First-principles data

a-InGaO (In:Ga = 1:2), H on metal at an O vacancy holding one H (charge -1; with two electrons trapped on metals) by HSE06 on r2SCAN geometries (remark: such values missed their lab check, which had only other elements; a learned potential made the glass; some sites may ionize in a larger cell; some sites aren't minima in HSE06; some sites include a lasting rearrangement of the glass; most sites are probably less stable than at charge +1) → average absolute quadrupolar coupling constant C_Q of H-2, 3 sites bonded to 2 In 0.057 MHz, size of the quadrupole coupling C_Q of ²H, mean over the 7 sites where it's bonded to 1 In and 1 Ga 0.070 MHz
a-InGaZnO4 obtained at a quenching rate of 270 K ps⁻¹, hydroxyl's H at interstitial H (charge -1; with two electrons trapped on metals) by LAK on r2SCAN geometries (remark: such values missed their lab check, which had only other elements; a learned potential made the glass; some sites may ionize in a larger cell; some sites aren't minima in HSE06; most sites include a lasting rearrangement of the glass; most sites are probably less stable than at charge +1) → absolute ²H quadrupole coupling constant C_Q, averaged over 34 sites 0.244 MHz, lower end of the range of ²H C_Q magnitudes at 34 sites 0.100 MHz, max. absolute ²H QCC (C_Q, 34 sites) 0.319 MHz, 1σ dispersion in the magnitude of C_Q (e²qQ/h) for ²H over 34 sites 0.053 MHz
a-InGaO (In:Ga = 1:1), H on metal at an O vacancy holding one H (charge +1) by LAK on r2SCAN geometries (remark: such values missed their lab check, which had only other elements; a learned potential made the glass; some sites aren't minima in HSE06; some sites include a lasting rearrangement of the glass) → size of the quadrupole coupling C_Q of ²H, mean over the 14 sites where it's bonded to 1 In and 1 Ga 0.073 MHz